Simulation summary

Task: estimate the r²SCAN+rVV10 result for the reaction O-H* + Ta(NtBu)(NMe2)3 → O-Ta(NHtBu)(NMe2)3* (Ta(NtBu)(NMe2)3 = (tert-butylimido)tris(dimethylamido)tantalum) at a full inhibitor layer of (dimethylamino)trimethylsilane (bound by SiMe3(NMe2) + H* → SiC3H9* + C2H7N; 0.7 per nm²) on methylated amorphous SiO2 (a model of SiOCH), with 2.8 Si-CH3 and 1.4 OH per nm² (1.45 nm² cell) (remark: not checked against measurements; one patch of a glass that a learned potential made; the slab may have a lower form).
Answer: E$_{TS}$ relative to the separated reactants 0.04 eV, surface reaction barrier starting from the adsorbed state 0.97 eV, change in transition-state energy due to the inhibitor (inhibited − uninhibited, most favorable site on each) 0.84 eV and reaction energy to the adsorbed products, relative to the separated reactants -1.46 eV

Q: What does optB88-vdW//r²SCAN+rVV10 give for the reaction N-H* + Hf(NMe2)4 → N-Hf(NMe2)3* + HNMe2 (Hf(NMe2)4 = tetrakis(dimethylamido)hafnium) at a full inhibitor layer of (dimethylamino)trimethylsilane (bound by SiMe3(NMe2) + H* → SiC3H9* + C2H7N; 2.0 per nm²), less one molecule per cell, on β-Si3N4(0001) with 6.0 OH and 6.0 NH per nm² (1.50 nm² cell) (remark: not checked against measurements; an unconfirmed saddle; other bonds change too; the slab has a lower form)?
A: The E$_{TS}$ relative to the separated reactants is -0.22 eV, the surface reaction barrier starting from the adsorbed state is 1.35 eV and the change in transition-state energy due to the inhibitor (inhibited − uninhibited, most favorable site on each) is 0.28 eV.

Task: estimate the r²SCAN+rVV10 result for the reaction HfCp(NMe2)3 → Hf(C5H5)(NMe2)2* + NMe2* (HfCp(NMe2)3 = (cyclopentadienyl)tris(dimethylamido)hafnium) at a full inhibitor layer of hexafluoroacetylacetone (enol) (bound by Hhfac → C5HO2F6* + ½ H2; 2.5 per nm²) on bare Ru(0001) (1.57 nm² cell) (remark: not checked against measurements; from a constrained structure, not a true saddle; the inhibitors move aside, over an unknown barrier).
Answer: E$_{TS}$ relative to the separated reactants 1.88 eV, surface reaction barrier starting from the adsorbed state 2.71 eV and change in transition-state energy due to the inhibitor (inhibited − uninhibited, most favorable site on each) 4.36 eV